Computed values

We ran rMS-RPBEl on Ga substituting for In (next to 2 In, 6 La and 4 Rh) in La2Rh2In3 [C2/m] (16.7% Ga) and found that its DOS within ~0.4 eV of E<sub>F</sub> is 0.628 states/eV per atom. When Ni2AuSn4 [R-3m] is calculated with SCAN, the DOS within ~0.4 eV of E<sub>F</sub> is 0.352 states/eV per atom. We ran v2-sregTM on a neutral Al-on-Mg antisite in MgGa2Al2 [I4/mmm] (45-atom cell) (remark: doubtful) and found that its DOS within ~0.4 eV of E<sub>F</sub> is 0.293 states/eV per atom. When a neutral missing Al atom (V<sub>Al</sub>) (next to 8 Al and 2 Rh) in Al<sub>11</sub>RhCa [P-1] (26-atom host supercell) is calculated with DFT (r2SCAN), the DOS within ~0.4 eV of E<sub>F</sub> is 0.348 states/eV per atom. When a neutral Li interstitial (Li<sub>i</sub>) in TiSi<sub>3</sub>TaC<sub>5</sub> [P3m1] (40-atom host supercell) is calculated with WC, the DOS within ~0.4 eV of E<sub>F</sub> is 0.197 states/eV per atom. When Sb at the W position (Sb<sub>W</sub>) (site 2 of 2) in W<sub>3</sub>TaSe<sub>8</sub> [P-6m2] (1 out of 9) is calculated with r2SCAN+rVV10, the DOS within ~0.4 eV of E<sub>F</sub> is 0.288 states/eV per atom. We ran HSE12s on a neutral Bi vacancy (next to 4 Bi, 4 Ca and 4 Sn) in CaSn2Bi2 [Cmcm] (30-atom cell) and found that its DOS within ~0.4 eV of E<sub>F</sub> is 0.416 states/eV per atom. We ran DFT (r2SCAN) on neutral Au on the Zn site (Au<sub>Zn</sub>) in ZnAuPd<sub>2</sub> [P4/mmm] (32-atom host supercell) and found that its DOS within ~0.4 eV of E<sub>F</sub> is 0.259 states/eV per atom.